DD-RSH-CAM run on Ba4H4At3I (I4mm) finished: calculated smallest direct gap = 4.300 eV